Computed values

crystal, space group, system, theory, energy relative to the unstrained cell [meV/atom], "mean in-plane stress, positive in tension [GPa]"
TiBaP2S8, P-3, under biaxial strain of +3% in the (0001) plane, r²SCAN, 10.23, 2.328